Calculated properties

GeBiSbTe₄, isolated sheet | HSE06 (remark: doubtful) | ionization potential 4.77 eV
Sn₃SSe₅, isolated sheet | HSE06 (remark: doubtful) | ionization potential 6.65 eV
GeSe, isolated sheet, +4.8% uniaxial strain along a shortest lattice vector | HSEsol (remark: doubtful: the k-points may have missed a band edge, or a crossing of bands) | ionization potential 4.66 eV
Sn₂GeS₆, isolated sheet, on the lattice of Sn2GeSe6 | PBE | ionization potential 6.92 eV
ordered InTe₀.₅Se₀.₃₇₅S₀.₁₂₅, isolated sheet | PBE0@PBE (remark: doubtful) | ionization potential 6.00 eV
ordered W₀.₅Mo₀.₅S₂, isolated sheet, +1.5% uniaxial strain in its plane, at right angles to a shortest lattice vector | PBE | ionization potential 5.80 eV
PbSe, isolated sheet | PBEsol | ionization potential 4.40 eV
WS₂, isolated sheet, +2% biaxial strain in its plane | HSE06@PBE | ionization potential 5.82 eV
SbVC2, sheet, +1.2% biaxial strain in its plane | PBE (remark: doubtful) | ionization potential 5.76 eV
CdBr₂, isolated sheet | r2SCAN | ionization potential 7.63 eV
ZrSnS4, sheet | HSE06@PBE | ionization potential 7.20 eV
ordered WSe₁.₅Te₀.₅, isolated sheet, +3% uniaxial strain in its plane, at right angles to a shortest lattice vector | PBE+SOC (remark: doubtful) | ionization potential 4.94 eV